Relaxed structures from a DFT study of W on Hf's site near the interface of monoclinic HfO2(001) on amorphous SiO2

They can include metastable forms and reference structures, such as a clean host or a free molecule. Learned potentials proposed many of the starting structures, and made any amorphous part.

A periodic cell (Hf49O178Si39W, charge -2), relaxed in r2SCAN:
267
Lattice="11.4649 0 0 0.1224 11.5557 0 0 0 26.6217" pbc="T T T"
O 0.529 4.026 0.02
O 10.511 1.796 0.101
O 1.081 6.785 0.149
O 2.886 8.626 0.115
O 7.866 8.735 0.086
O 3.453 11.286 0.074
O 6.261 4.183 0.301
O 2.774 2.257 0.484
O 9.645 5.288 0.458
O 0.559 9.35 0.506
O 7.451 0.204 0.657
Hf 5.656 11.377 0.767
Hf 9.939 8.984 0.975
O 5.068 7.038 1.123
Hf 0.808 2.227 1.226
W 3.083 6.754 1.223
Hf 7.845 4.46 1.273
Hf 9.13 0.753 1.403
Hf 4.799 3.215 1.397
Hf 0.151 5.552 1.522
Hf 6.67 7.862 1.635
Hf 2.406 10.057 1.567
O 3.628 4.788 1.722
O 1.207 0.311 1.776
O 8.344 2.641 1.826
O 10.581 7.33 1.948
O 5.904 9.711 1.917
O 5.545 1.43 2.385
O 7.741 6.154 2.438
O 10.141 10.664 2.39
O 0.944 3.763 2.534
O 10.833 1.748 2.743
O 3.338 8.453 2.651
O 8.589 8.662 2.715
O 3.923 11.01 2.727
O 6.347 3.999 2.841
O 1.506 6.32 2.829
O 3.604 2.839 3.234
O 10.293 5.085 3.185
O 8.184 0.543 3.308
O 1.241 9.751 3.283
Hf 2.738 4.718 3.549
Hf 0.234 0.002 3.64
O 5.98 7.607 3.599
Hf 7.181 2.272 3.699
Hf 9.504 6.971 3.666
Hf 4.872 9.355 3.75
Hf 4.007 1.063 4.011
Hf 10.913 3.374 4.13
Hf 1.834 7.929 4.105
Hf 8.686 10.27 4.08
Hf 6.34 5.689 4.175
O 1.964 0.791 4.405
O 8.897 3.028 4.518
O 11.226 7.588 4.535
O 6.684 10.072 4.476
O 4.401 5.297 4.573
O 10.565 10.55 5.047
O 5.894 1.309 5.058
O 1.334 3.653 5.106
O 8.248 5.925 5.112
O 3.722 8.227 5.209
O 11.174 1.47 5.339
O 6.648 3.761 5.408
O 2.103 6.114 5.405
O 8.956 8.395 5.377
O 4.384 10.728 5.351
O 3.627 2.043 5.923
O 10.527 4.416 5.945
O 1.398 8.98 5.914
O 8.308 11.301 5.95
O 5.998 6.567 6.1
Hf 1.622 1.762 6.251
Hf 8.522 4.059 6.326
Hf 10.884 8.624 6.301
Hf 6.307 10.976 6.286
Hf 3.96 6.357 6.37
Hf 9.934 0.419 6.686
Hf 5.341 2.758 6.709
Hf 0.823 5.065 6.734
Hf 3.136 9.653 6.727
Hf 7.731 7.351 6.769
O 2.16 11.454 7.042
O 9.01 2.247 7.146
O 6.732 9.123 7.107
O 4.405 4.535 7.185
O 11.341 6.859 7.217
O 10.908 10.287 7.64
O 6.243 1.065 7.674
O 1.689 3.368 7.719
O 8.605 5.665 7.774
O 4.031 7.962 7.8
O 4.808 10.533 7.939
O 0.128 1.308 7.952
O 7.053 3.637 8.009
O 2.469 5.929 8.039
O 9.381 8.203 8.033
O 8.859 0.092 8.53
O 2.026 9.304 8.508
O 4.303 2.432 8.563
O 11.176 4.709 8.612
O 6.701 7.045 8.712
Hf 7.941 1.88 8.893
Hf 5.694 8.811 8.931
Hf 1.115 11.122 8.851
Hf 3.343 4.213 8.964
Hf 10.265 6.517 9.034
Hf 4.734 0.601 9.278
Hf 9.408 9.84 9.333
Hf 0.188 2.904 9.352
Hf 7.131 5.21 9.417
Hf 2.522 7.563 9.434
O 2.735 0.244 9.681
O 7.421 9.549 9.727
O 9.665 2.443 9.887
O 5.122 4.897 9.876
O 0.551 7.121 9.909
O 11.28 10.127 10.201
O 6.616 0.84 10.261
O 2.042 3.171 10.314
O 8.983 5.391 10.411
O 4.449 7.733 10.415
O 0.485 0.994 10.541
O 7.356 3.297 10.543
O 5.161 10.23 10.517
O 2.844 5.6 10.633
O 9.708 7.922 10.733
O 4.344 1.612 11.091
O 2.128 8.863 11.104
O 8.987 10.966 11.139
O 11.274 3.89 11.261
Hf 2.337 1.207 11.518
O 6.735 6.126 11.546
Hf 9.238 3.642 11.582
Hf 4.733 5.932 11.615
Hf 7.082 10.464 11.592
Hf 0.132 8.274 11.685
Hf 6.157 2.202 11.787
Hf 10.768 11.548 11.81
Hf 3.865 9.477 11.894
Hf 1.579 4.592 12.015
Hf 8.438 7.037 12.355
O 7.56 8.769 12.378
O 3.049 11.156 12.386
O 5.025 3.847 12.497
O 1.475 6.897 12.554
O 11.029 9.857 12.712
O 9.659 1.658 12.811
O 7.223 0.675 12.888
O 2.551 2.889 12.851
O 4.009 7.757 13.037
O 0.702 0.669 13.145
O 7.627 3.084 13.059
O 9.383 4.946 13.1
O 5.483 10.499 13.092
O 10.504 7.094 13.179
O 3.309 5.417 13.261
Si 4.011 3.089 13.537
O 4.779 1.584 13.637
Si 8.265 1.713 13.646
Si 2.721 6.901 13.578
O 0.514 4.802 13.663
Si 10.622 5.604 13.927
Si 5.034 0.03 14.241
O 1.598 9.817 14.263
O 8.066 6.937 14.355
Si 0.828 11.284 14.445
O 3.898 3.544 15.043
O 2.275 7.389 15.068
O 3.944 10.988 15.097
O 10.786 11.037 15.058
O 8.202 1.681 15.277
O 6.139 0.232 15.398
O 10.436 5.424 15.534
Si 1.581 8.783 15.523
O 8.921 9.141 15.552
O 1.53 0.406 15.696
Si 8.198 7.679 15.754
O 11.488 8.633 15.915
Si 10.329 9.781 15.986
Si 6.888 1.381 16.229
Si 2.892 11.097 16.297
O 5.987 2.731 16.439
O 6.743 7.857 16.425
Si 4.595 3.58 16.48
O 2.401 9.583 16.689
O 4.774 5.15 16.807
O 9.003 6.916 16.972
Si 10.24 5.888 17.061
O 3.499 2.955 17.481
O 10.23 10.321 17.493
O 3.4 0.298 17.568
O 0.103 6.639 17.604
O 4.529 7.716 17.626
O 7.208 0.78 17.699
Si 6.04 8.322 17.785
Si 4.151 6.159 17.918
O 6.287 9.91 17.868
O 2.565 5.994 18.062
O 10.008 4.695 18.18
Si 3.053 1.68 18.348
O 1.473 1.701 18.66
Si 7.016 11.085 18.711
Si 1.179 6.397 18.773
Si 10.054 10.579 19.062
O 6.557 7.718 19.215
O 4.86 5.704 19.294
O 10.714 0.381 19.443
O 8.453 10.669 19.362
O 1.37 7.736 19.638
O 3.95 1.744 19.671
Si 10.68 4.398 19.657
O 0.623 5.206 19.716
Si 0.363 1.481 19.826
O 10.757 9.381 19.904
O 5.936 11.408 19.867
O 10.998 2.851 19.952
Si 6.043 6.453 20.093
O 7.293 5.464 20.289
O 1.813 10.169 20.434
Si 0.744 8.94 20.496
Si 4.806 0.821 20.677
O 9.728 4.873 20.872
O 1.173 1.043 21.178
O 3.667 0.026 21.548
O 5.819 1.774 21.474
Si 8.268 5.056 21.517
O 5.391 6.822 21.536
Si 2.183 11.278 21.579
O 5.116 4.208 22.037
O 0.574 8.503 22.044
O 7.683 3.656 22.139
Si 6.191 3.04 22.393
O 8.278 6.277 22.598
Si 4.988 5.71 22.661
O 1.687 10.656 23.003
O 3.567 5.931 23.329
Si 0.736 9.366 23.413
O 6.059 2.447 23.893
O 6.072 5.769 23.85
Si 7.41 6.636 23.948
O 10.742 9.815 23.907
O 7.034 8.175 24.22
O 10.095 0.682 24.331
O 11.222 2.949 24.392
O 1.761 4.581 24.373
O 8.246 10.372 24.492
O 3.558 1.412 24.595
O 1.36 8.477 24.594
Si 3.224 5.163 24.748
O 10.771 5.497 24.719
Si 9.77 10.743 24.8
Si 4.83 2.406 24.938
O 4.204 3.879 24.966
Si 0.352 4.314 25.042
Si 11.092 1.576 25.2
O 8.209 6.046 25.21
Si 7.223 9.393 25.31
O 1.13 1.005 25.602
Si 9.731 6.225 25.727
O 5.914 10.2 25.741
O 10.135 7.75 25.943
Si 2.755 1.05 25.968
O 3.366 6.091 25.987
Si 1.379 8.271 26.203
O 5.263 1.822 26.394
O 9.934 10.733 26.408

A periodic cell (Hf49O178Si39W, charge -1, net moment 1 μB), relaxed in r2SCAN:
267
Lattice="11.4649 0 0 0.1224 11.5557 0 0 0 26.6217" pbc="T T T"
O 0.53 4.049 0.028
O 10.502 1.814 0.103
O 1.109 6.806 0.126
O 2.88 8.647 0.1
O 7.875 8.76 0.095
O 3.448 11.307 0.088
O 6.215 4.186 0.3
O 2.78 2.281 0.505
O 9.669 5.298 0.505
O 0.574 9.367 0.512
O 7.451 0.21 0.655
Hf 5.665 11.384 0.739
Hf 9.95 8.994 0.981
W 3.131 6.745 1.075
O 5.117 7.003 1.065
Hf 0.798 2.239 1.222
Hf 7.821 4.467 1.248
Hf 9.129 0.764 1.402
Hf 4.768 3.233 1.406
Hf 0.22 5.585 1.533
Hf 6.685 7.871 1.624
Hf 2.411 10.095 1.563
O 1.202 0.323 1.781
O 8.327 2.653 1.812
O 3.616 4.823 1.802
O 5.864 9.7 1.896
O 10.655 7.36 1.977
O 5.509 1.436 2.388
O 7.752 6.149 2.438
O 10.138 10.676 2.395
O 0.955 3.776 2.54
O 3.275 8.4 2.619
O 10.828 1.759 2.74
O 8.599 8.656 2.703
O 6.335 4.003 2.831
O 1.735 6.326 2.804
O 3.893 10.981 2.755
O 10.363 5.118 3.212
O 8.175 0.55 3.305
O 3.59 2.833 3.272
O 1.239 9.755 3.284
O 5.971 7.603 3.576
Hf 0.218 0.011 3.651
Hf 7.16 2.274 3.691
Hf 2.684 4.607 3.67
Hf 9.511 6.97 3.667
Hf 4.86 9.333 3.741
Hf 4.002 1.034 4.035
Hf 10.884 3.372 4.136
Hf 1.8 7.957 4.139
Hf 8.675 10.272 4.079
Hf 6.337 5.685 4.164
O 1.954 0.783 4.412
O 8.877 3.048 4.499
O 4.354 5.385 4.504
O 11.237 7.57 4.549
O 6.665 10.066 4.455
O 10.557 10.543 5.046
O 5.888 1.304 5.058
O 1.33 3.627 5.103
O 8.242 5.921 5.104
O 3.681 8.233 5.189
O 11.161 1.462 5.338
O 4.38 10.715 5.348
O 6.618 3.767 5.394
O 2.078 6.08 5.413
O 8.956 8.383 5.366
O 3.615 2.024 5.931
O 1.38 8.976 5.936
O 8.298 11.279 5.944
O 10.518 4.384 5.96
O 5.982 6.557 6.084
Hf 1.606 1.738 6.273
Hf 8.499 4.055 6.331
Hf 10.861 8.619 6.323
Hf 6.299 10.961 6.291
Hf 3.945 6.354 6.377
Hf 9.919 0.411 6.695
Hf 5.335 2.744 6.717
Hf 3.13 9.65 6.745
Hf 0.798 5.061 6.767
Hf 7.718 7.34 6.771
O 2.151 11.442 7.045
O 8.981 2.232 7.127
O 4.372 4.521 7.147
O 6.718 9.109 7.094
O 11.327 6.852 7.225
O 10.897 10.275 7.644
O 6.231 1.047 7.67
O 1.671 3.354 7.717
O 8.594 5.653 7.768
O 4.022 7.952 7.786
O 4.798 10.521 7.937
O 0.116 1.294 7.95
O 7.035 3.629 8
O 2.459 5.921 8.044
O 9.366 8.196 8.028
O 8.85 0.086 8.528
O 2.025 9.299 8.517
O 4.302 2.431 8.562
O 11.17 4.707 8.625
O 6.693 7.036 8.7
Hf 7.929 1.872 8.896
Hf 5.686 8.802 8.937
Hf 1.103 11.113 8.867
Hf 3.334 4.205 8.97
Hf 10.248 6.514 9.052
Hf 4.723 0.593 9.284
Hf 9.398 9.832 9.344
Hf 0.178 2.894 9.363
Hf 7.119 5.204 9.425
Hf 2.512 7.554 9.448
O 2.723 0.247 9.674
O 7.409 9.544 9.719
O 9.653 2.442 9.872
O 5.11 4.897 9.862
O 0.542 7.111 9.914
O 11.274 10.121 10.205
O 6.608 0.834 10.258
O 2.037 3.168 10.31
O 8.977 5.383 10.407
O 4.444 7.729 10.406
O 0.474 0.988 10.542
O 7.346 3.291 10.539
O 5.151 10.226 10.515
O 2.838 5.595 10.637
O 9.699 7.918 10.728
O 4.335 1.605 11.086
O 2.123 8.848 11.111
O 8.981 10.955 11.139
O 11.267 3.871 11.264
Hf 2.328 1.204 11.525
O 6.727 6.112 11.534
Hf 9.229 3.63 11.587
Hf 4.723 5.922 11.624
Hf 7.073 10.459 11.595
Hf 0.126 8.26 11.697
Hf 6.148 2.193 11.791
Hf 10.762 11.536 11.822
Hf 3.864 9.467 11.9
Hf 1.569 4.586 12.027
Hf 8.426 7.028 12.363
O 7.54 8.757 12.367
O 3.042 11.146 12.372
O 5.018 3.845 12.488
O 1.47 6.883 12.562
O 11.018 9.841 12.713
O 9.653 1.654 12.801
O 7.221 0.666 12.884
O 2.547 2.884 12.852
O 4.011 7.732 13.024
O 0.706 0.666 13.141
O 7.62 3.074 13.055
O 9.369 4.937 13.097
O 5.476 10.498 13.09
O 10.495 7.079 13.172
O 3.299 5.402 13.269
Si 4.008 3.09 13.54
O 4.78 1.585 13.627
Si 8.262 1.705 13.646
Si 2.719 6.891 13.586
O 0.498 4.788 13.664
Si 10.607 5.592 13.933
Si 5.037 0.032 14.244
O 1.601 9.824 14.264
O 8.072 6.937 14.355
Si 0.838 11.294 14.453
O 3.902 3.539 15.046
O 10.792 11.05 15.048
O 2.28 7.397 15.069
O 3.943 10.995 15.093
O 8.209 1.674 15.274
O 6.143 0.236 15.396
O 10.42 5.412 15.538
Si 1.585 8.792 15.527
O 8.928 9.153 15.524
O 1.538 0.415 15.701
Si 8.214 7.691 15.751
O 11.492 8.648 15.919
Si 10.33 9.795 15.978
Si 6.895 1.383 16.23
Si 2.901 11.105 16.305
O 6.002 2.738 16.427
O 6.76 7.862 16.42
Si 4.61 3.586 16.479
O 2.409 9.591 16.69
O 4.79 5.158 16.794
O 9.038 6.948 16.969
Si 10.256 5.897 17.065
O 3.523 2.965 17.489
O 10.215 10.339 17.48
O 3.416 0.308 17.57
O 0.149 6.618 17.575
O 4.555 7.717 17.641
O 7.21 0.787 17.701
Si 6.065 8.326 17.786
Si 4.187 6.156 17.925
O 6.303 9.914 17.867
O 2.605 5.989 18.092
O 10.007 4.728 18.204
Si 3.07 1.69 18.353
O 1.49 1.712 18.657
Si 7.024 11.091 18.713
Si 1.205 6.398 18.768
Si 10.058 10.594 19.052
O 6.607 7.718 19.205
O 4.927 5.69 19.282
O 10.727 0.391 19.43
O 8.461 10.685 19.368
O 1.377 7.749 19.619
O 3.964 1.75 19.68
Si 10.697 4.414 19.67
O 0.64 5.22 19.722
Si 0.373 1.493 19.816
O 11.009 2.862 19.943
O 10.764 9.391 19.884
O 5.94 11.405 19.868
Si 6.098 6.455 20.084
O 7.348 5.476 20.318
O 1.819 10.179 20.427
Si 0.748 8.951 20.474
Si 4.815 0.818 20.681
O 9.769 4.876 20.912
O 1.179 1.055 21.172
O 5.833 1.756 21.492
Si 8.306 5.044 21.548
O 5.434 6.829 21.524
O 3.671 0.03 21.553
Si 2.185 11.29 21.569
O 5.164 4.207 22.018
O 0.568 8.516 22.026
O 7.717 3.635 22.15
Si 6.22 3.029 22.389
Si 5.017 5.71 22.628
O 8.302 6.237 22.665
O 1.678 10.673 22.996
O 3.565 5.897 23.248
Si 0.73 9.38 23.388
O 6.066 2.463 23.903
O 6.051 5.784 23.865
O 10.74 9.815 23.912
Si 7.409 6.617 23.986
O 7.057 8.166 24.239
O 10.105 0.688 24.336
O 11.224 2.963 24.398
O 1.735 4.629 24.37
O 8.249 10.387 24.498
O 3.554 1.417 24.598
O 1.357 8.491 24.574
Si 3.224 5.161 24.671
O 10.737 5.5 24.735
Si 9.775 10.75 24.8
Si 4.831 2.412 24.931
O 4.175 3.876 24.957
Si 0.336 4.333 25.047
Si 11.09 1.591 25.203
O 8.178 6.042 25.287
Si 7.233 9.398 25.307
O 1.13 1.041 25.636
O 5.916 10.204 25.732
Si 9.719 6.222 25.767
O 3.419 6.134 25.882
Si 2.76 1.077 25.978
O 10.137 7.747 25.972
Si 1.373 8.304 26.176
O 5.25 1.827 26.395
O 9.941 10.739 26.414

A periodic cell (Hf49O178Si39W), relaxed in r2SCAN:
267
Lattice="11.4649 0 0 0.1224 11.5557 0 0 0 26.6217" pbc="T T T"
O 0.512 4.028 0.04
O 10.491 1.804 0.094
O 0.967 6.668 0.086
O 2.896 8.461 0.144
O 7.934 8.853 0.132
O 3.423 11.256 0.057
O 6.178 4.166 0.292
O 2.782 2.249 0.497
O 9.65 5.3 0.523
O 0.641 9.268 0.48
O 7.462 0.224 0.634
O 5.602 6.939 0.649
Hf 5.683 11.421 0.701
W 3.863 6.887 0.957
Hf 10.039 9.006 0.956
Hf 0.786 2.216 1.209
Hf 7.783 4.484 1.24
Hf 9.138 0.772 1.403
Hf 4.72 3.226 1.363
Hf 2.407 10.065 1.544
Hf 0.136 5.561 1.563
O 3.668 4.969 1.743
Hf 6.919 8.035 1.748
O 1.189 0.279 1.757
O 8.32 2.674 1.8
O 5.857 9.71 1.883
O 10.612 7.346 1.993
O 5.477 1.447 2.353
O 10.142 10.671 2.396
O 0.927 3.753 2.525
O 7.758 6.167 2.461
O 3.303 8.325 2.565
O 10.825 1.73 2.734
O 8.621 8.669 2.735
O 6.31 4.02 2.815
O 1.582 6.266 2.849
O 3.867 10.963 2.753
O 3.546 2.872 3.184
O 10.311 5.093 3.221
O 8.153 0.552 3.285
O 1.272 9.725 3.268
O 5.867 7.567 3.456
Hf 2.653 4.67 3.645
Hf 0.355 11.551 3.648
Hf 7.16 2.295 3.681
Hf 9.524 6.945 3.719
Hf 4.83 9.355 3.747
Hf 3.985 1.075 4
Hf 10.886 3.349 4.146
Hf 1.787 7.907 4.13
Hf 8.685 10.309 4.113
Hf 6.324 5.678 4.17
O 1.952 0.796 4.385
O 8.871 3.027 4.504
O 4.345 5.363 4.504
O 6.665 10.012 4.45
O 11.235 7.557 4.567
O 5.877 1.315 5.02
O 10.564 10.556 5.045
O 1.33 3.653 5.084
O 8.23 5.925 5.113
O 3.666 8.252 5.159
O 11.17 1.471 5.333
O 4.379 10.735 5.335
O 6.617 3.781 5.382
O 2.089 6.094 5.415
O 8.962 8.387 5.376
O 3.611 2.061 5.878
O 1.373 8.973 5.916
O 8.289 11.304 5.925
O 10.513 4.386 5.95
O 5.971 6.611 6.038
Hf 1.61 1.748 6.271
Hf 8.497 4.053 6.342
Hf 10.865 8.618 6.347
Hf 6.284 10.962 6.289
Hf 3.945 6.355 6.383
Hf 9.922 0.422 6.709
Hf 5.329 2.752 6.709
Hf 3.114 9.656 6.738
Hf 0.793 5.061 6.773
Hf 7.714 7.348 6.786
O 2.15 11.454 7.03
O 8.988 2.238 7.132
O 6.729 9.129 7.1
O 4.394 4.539 7.152
O 11.33 6.854 7.23
O 6.221 1.049 7.647
O 10.892 10.279 7.641
O 1.669 3.353 7.702
O 8.587 5.654 7.764
O 4.014 7.959 7.767
O 0.11 1.294 7.946
O 4.791 10.522 7.924
O 7.031 3.625 7.993
O 2.458 5.916 8.04
O 9.365 8.193 8.035
O 8.835 0.081 8.515
O 4.283 2.427 8.531
O 2.015 9.302 8.503
O 11.167 4.705 8.615
O 6.673 7.032 8.68
Hf 7.923 1.873 8.903
Hf 5.676 8.808 8.939
Hf 1.097 11.117 8.873
Hf 3.334 4.21 8.976
Hf 10.243 6.511 9.067
Hf 4.712 0.598 9.28
Hf 0.17 2.895 9.369
Hf 7.113 5.205 9.432
Hf 9.388 9.832 9.355
Hf 2.503 7.557 9.452
O 2.716 0.25 9.666
O 7.401 9.531 9.728
O 9.646 2.435 9.871
O 5.106 4.888 9.864
O 0.538 7.104 9.916
O 6.598 0.839 10.246
O 11.268 10.128 10.199
O 2.032 3.174 10.3
O 8.976 5.374 10.395
O 4.439 7.732 10.392
O 0.47 0.992 10.543
O 7.341 3.292 10.536
O 5.142 10.231 10.508
O 2.839 5.6 10.635
O 9.696 7.915 10.732
O 4.325 1.616 11.071
O 2.117 8.844 11.104
O 8.973 10.96 11.132
O 11.261 3.869 11.259
Hf 2.321 1.208 11.529
O 6.726 6.119 11.525
Hf 9.222 3.627 11.593
Hf 4.719 5.919 11.63
Hf 7.065 10.461 11.601
Hf 0.119 8.254 11.708
Hf 6.138 2.195 11.792
Hf 10.757 11.539 11.827
Hf 3.86 9.467 11.899
Hf 1.562 4.591 12.032
Hf 8.418 7.034 12.39
O 7.537 8.766 12.38
O 3.03 11.143 12.356
O 5.014 3.85 12.486
O 1.468 6.876 12.562
O 11.003 9.838 12.706
O 9.644 1.657 12.798
O 2.544 2.888 12.849
O 7.214 0.668 12.876
O 4.009 7.719 13.009
O 0.697 0.658 13.145
O 7.612 3.074 13.051
O 9.36 4.942 13.094
O 5.462 10.503 13.084
O 10.49 7.078 13.182
O 3.294 5.395 13.269
Si 4.003 3.099 13.545
O 4.776 1.589 13.616
Si 8.253 1.705 13.648
Si 2.717 6.886 13.588
O 0.486 4.784 13.661
Si 10.597 5.588 13.943
Si 5.028 0.036 14.243
O 1.592 9.817 14.26
O 8.069 6.941 14.371
Si 0.826 11.286 14.461
O 10.779 11.032 15.048
O 3.903 3.541 15.051
O 2.283 7.394 15.066
O 3.926 11.013 15.085
O 8.2 1.672 15.272
O 6.14 0.23 15.389
O 10.41 5.395 15.544
Si 1.585 8.787 15.528
O 8.925 9.14 15.567
O 1.521 0.406 15.71
Si 8.21 7.678 15.781
O 11.494 8.635 15.924
Si 10.334 9.784 15.999
Si 6.889 1.372 16.234
Si 2.892 11.104 16.308
O 5.99 2.72 16.438
O 6.753 7.842 16.442
Si 4.602 3.574 16.493
O 2.415 9.584 16.685
O 4.792 5.141 16.82
O 9.029 6.918 16.987
Si 10.251 5.87 17.079
O 3.503 2.951 17.49
O 10.252 10.336 17.5
O 3.406 0.299 17.576
O 0.143 6.595 17.58
O 7.214 0.769 17.698
O 4.544 7.703 17.655
Si 6.052 8.316 17.802
Si 4.181 6.142 17.944
O 6.292 9.905 17.87
O 2.598 5.966 18.099
O 10.009 4.699 18.219
Si 3.06 1.679 18.364
O 1.484 1.694 18.691
Si 7.027 11.075 18.714
Si 1.2 6.379 18.774
Si 10.065 10.581 19.072
O 6.59 7.721 19.229
O 4.914 5.688 19.311
O 8.463 10.661 19.365
O 10.72 0.38 19.471
O 1.376 7.735 19.619
O 3.966 1.739 19.682
Si 10.697 4.398 19.69
O 0.636 5.209 19.738
Si 0.372 1.476 19.855
O 10.765 9.377 19.911
O 5.952 11.398 19.875
O 11.014 2.85 19.989
Si 6.083 6.458 20.107
O 7.336 5.485 20.349
O 1.826 10.156 20.446
Si 0.753 8.929 20.486
Si 4.819 0.806 20.679
O 9.763 4.876 20.926
O 1.18 1.025 21.21
O 5.829 1.754 21.492
O 3.683 0.015 21.56
Si 8.302 5.04 21.564
O 5.418 6.831 21.551
Si 2.2 11.262 21.587
O 5.163 4.208 22.049
O 0.59 8.48 22.04
O 7.716 3.627 22.162
Si 6.221 3.023 22.386
Si 5.002 5.711 22.649
O 8.288 6.216 22.706
O 1.726 10.622 23.023
O 3.545 5.88 23.271
Si 0.781 9.326 23.406
O 6.063 2.449 23.903
O 6.013 5.809 23.908
Si 7.394 6.601 24.02
O 10.8 9.775 23.953
O 10.127 0.666 24.309
O 7.09 8.159 24.29
O 11.197 2.962 24.401
O 1.696 4.614 24.359
O 8.29 10.387 24.5
O 3.544 1.388 24.585
O 1.406 8.408 24.584
Si 3.185 5.121 24.672
O 10.693 5.481 24.739
Si 9.823 10.731 24.793
Si 4.816 2.39 24.905
O 4.152 3.85 24.965
Si 0.306 4.328 25.058
Si 11.08 1.585 25.189
O 8.146 6.012 25.33
Si 7.269 9.416 25.312
O 1.119 1.041 25.636
O 5.938 10.205 25.727
Si 9.695 6.215 25.772
O 3.32 6.056 25.926
Si 2.747 1.045 25.96
O 10.088 7.75 25.962
Si 1.385 8.117 26.171
O 5.234 1.806 26.376
O 10 10.745 26.411
